First-principles data

ThHfSn (P4/nmm) by r2SCAN meta-GGA -> average volume per atom 27.2 Å^3/atom
PbBiScSe₄ (P2/m) by r2SCAN+rVV10 -> calculated density 6.34 g/cc, energy above the convex hull of competing phases 52 meV atom⁻¹, cohesion energy 3.95 eV atom⁻¹
SbO(OH) (P2₁) by r2SCAN+D4 -> average volume per atom 12.9 Å^3/atom
Sr₄MgRh₆Sb₆ (Im-3m) by r2SCAN meta-GGA -> average volume per atom 22.4 Å^3/atom
Cs2LiTbF6 (Fm-3m) by r2SCAN meta-GGA (remark: 4f moments left out) -> total magnetic moment per atom 0.00 μB/atom
K2CdO2 (Pbcn), temperature: 300 by Boltzmann equation in PET-MAD, on a structure that the potential relaxed and DFT didn't -> average phonon thermal conductivity at 300 K from Boltzmann transport with an ML potential 1.80 W m-1 K-1, κL along the highest-κL direction (BTE, MLIP, 300 K) 2.39 W m-1 K-1, smallest principal value of the MLIP-based BTE lattice thermal conductivity tensor at 300 K 1.19 W m-1 K-1, anisotropy factor κ_lat(max)/κ_lat(min) at T = 300 K from the BTE with MLIP force constants 2.00, directionally averaged lattice thermal conductivity κL of the isotopically pure crystal at 300 K from the phonon BTE with an ML potential 1.81 W m-1 K-1, average phonon linewidth as a percentage of frequency at 300 K from a BTE calculation with a machine learning potential (MLP) 5.2 %
trisodium niobate (Na₃NbO₄) (Pmn2₁) by r2SCAN meta-GGA -> E_form -2.39 eV atom⁻¹
Laves phase CsBi₂ by r2SCAN meta-GGA -> total magnetic moment per atom 0.00 μB/atom
Li₄SrSi₂ (R-3m) by r2SCAN meta-GGA -> E_form -0.22 eV atom⁻¹
RbHg(CO₃)F (P-6) by r2SCAN meta-GGA -> calculated Eg^dir 3.31 eV
Ba₂MgB₂S₆ (R-3m) by HSE06 hybrid DFT -> calculated VBM–CBM gap 1.62 eV
La₂TeI₂ (R-3m) by r2SCAN meta-GGA -> fraction of incident solar radiation absorbed by a flat surface 64 %, plasmonic quality factor −ε1/ε2 at 633 nm 0.06, R(633 nm) 29 %, ΔR between polarizations at 633 nm 6 points, second-highest principal plasma energy divided by the highest 1
Sr₃Ge₂O₄Te₃ (R3m) by r2SCAN+rVV10 -> E_form -2.02 eV atom⁻¹
Ba₂MgCl₆ (C2/m) by r2SCAN+rVV10 -> calculated Eg^dir 5.05 eV
LaSF (P4/nmm) by r2SCAN meta-GGA -> incompressibility 99 GPa
BaPd₅ (P6/mmm) by phonons alone in r2SCAN, at 300 K -> electron MFP at 300 K from r²SCAN 5.0 nm
YScTeSe (R3m) by r2SCAN meta-GGA -> average volume per atom 24.7 Å^3/atom
BeSc₂S₄ (Fd-3m), temperature: 300, grain: 50 by r2SCAN meta-GGA -> largest eigenvalue of κ_lat (r2SCAN, phonon BTE, T = 300 K) 9.79 W m-1 K-1, κ_lat along the lowest-conductivity axis (T = 300 K, BTE, r²SCAN) 9.79 W m-1 K-1, max/min LTC anisotropy at 300 K (DFT-r2SCAN + BTE) 1.00, isotope-pure κph at T = 300 K, averaged over directions (BTE, r2SCAN) 9.86 W m-1 K-1, mean relative phonon linewidth at 300 K (BTE, r2SCAN) 1.0 %, Wigner coherence term as a fraction of the total lattice thermal conductivity at 300 K (r2SCAN, Boltzmann transport) 3 %
Ba₅Hf₃Sb₂O₁₅ (Cmcm) by HSE06 hybrid DFT -> calculated Eg^dir 3.36 eV
Cs₂ScBrF₄ (P4/mmm) by r2SCAN+rVV10 -> E_form -3.47 eV atom⁻¹
ScIn(PO₄)₂ (I-4m2) by r2SCAN meta-GGA -> calculated density 4.50 g/cc, energy above the convex hull of competing phases 17 meV atom⁻¹, cohesion energy 5.68 eV atom⁻¹
ordered Mg₀.₅Zn₀.₅PtSn (I-42d) by r2SCAN+rVV10 -> calculated density 9.96 g/cc, energy above the convex hull of competing phases 15 meV atom⁻¹, cohesion energy 4.38 eV atom⁻¹, DOS at the Fermi level 0.37 per eV per atom
NaNbO₂ (P-6m2) by r2SCAN meta-GGA -> total magnetic moment per atom 0.00 μB/atom
cesium nonachlorodibismuthate (Cs₃Bi₂Cl₉) (P-3m1) by r2SCAN+rVV10 -> frequency of the softest optical mode at the Brillouin-zone center 24 cm-1, max. Gamma-point phonon frequency (incl. LO/TO splitting) 291 cm-1
NaBa₂TcH₆ (P-3m1) by DFT (PBEsol) -> calculated Eg^dir 1.04 eV
TiVBe2Si2 (P-3m1) by r2SCAN meta-GGA -> average volume per atom 11.9 Å^3/atom
CsCl-type LiHg (Pm-3m) by DFT (PBEsol) -> intrinsic coherence length ξ0 1214 nm, λ × mean-squared phonon energy 152 meV², defect-free London length λL 29 nm, Allen–Dynes logarithmic average frequency 8.0 meV
LuOsSi (Pnma) by r2SCAN meta-GGA -> calculated density 12.76 g/cc, energy above the convex hull of competing phases -2 meV atom⁻¹, cohesion energy 6.49 eV atom⁻¹, DOS at the Fermi level 0.81 per eV per atom
LiSi₆S (R-3m) by r2SCAN+rVV10 -> total magnetic moment per atom 0.00 μB/atom
ThZr₃Se₆ (C2/m) by r2SCAN+rVV10 -> current spin polarization P (majority minus minority) 0.0 %, root mean square Fermi velocity 4.25 10⁵ m/s, smallest principal value of the plasma frequency tensor 1.61 eV, resistivity × mean free path (ρλ) 19.5 10⁻¹⁶ Ω m², product of bulk resistivity and mean free path along the most favourable axis 13.3 10⁻¹⁶ Ω m², ρλ figure of merit along the least favorable axis 65.7 10⁻¹⁶ Ω m²
TcRu₂B₅ (P-6m2) by B3LYP -> total magnetic moment per atom 0.00 μB/atom
Mg₃Ti₂B₁₀ (P6/mmm) by r2SCAN meta-GGA -> E_form -0.55 eV atom⁻¹